Calculated properties

Formula & Symmetry & Theory & Remark & ΔHf [eV per atom] \\
\hline
Pd3IrCo6 & Pm, monoclinic & PBEsol & - & 0.11 \\
In2GaBAl4N8 & Cm & PBEsol & - & -0.78 \\
PdPtSe2S2 & P-1, triclinic & MACE-MPA-0 (machine-learned potential) & doubtful: it relaxed to a cell whose proportions differ from the given one's by over 8% & -0.28 \\
wurtzite SiGe & - & PBE & - & 0.04 \\
CaSnO3 & I4/mcm, tetragonal & PBE & - & -2.17 \\
Zn2GaAlIn2O8 & C2/m, monoclinic & PBE+D3 & doubtful: it includes the strain energy of another functional's geometry & -1.86 \\
BiSb3Se2Te4 & Cm, monoclinic & optB88-vdW & doubtful: it includes the strain energy of another functional's geometry & -0.20 \\
Ca2GaSn & Amm2, orthorhombic & PBEsol & - & -0.62 \\
HfZrNbGeO8 & Pm, monoclinic & r²SCAN & doubtful: it includes the strain energy of another functional's geometry & -2.89 \\
Si3Ge3N8 & R-3m, rhombohedral & PET-MAD-S 1.6 (machine-learned potential) & - & -0.55 \\
HfGe3Si2N8 & Pm & PET-OMat-S+D3(BJ) (machine-learned potential) & - & -0.70 \\
LiAsSe2 & C2/m & PBE+D3 & doubtful: it includes the strain energy of another functional's geometry & -0.58 \\
post-perovskite CaIrO3 & - & PBE & - & -1.69 \\
SnBiSbTe4 & R3m, rhombohedral & SCAN & doubtful: it includes the strain energy of another functional's geometry & -0.15 \\
Sr2HfSnO6 & I4/m, tetragonal & SevenNet-0 (machine-learned potential) & - & -2.85 \\
Ga3AlN4 & C2/m & PBE & - & -0.25 \\